DFT results

InSn$_3$Bi (P2$_1$/m), (010) surface, 8.0 Å thick by DFT (LDA) => calculated band gap E$_g$ 0.00 eV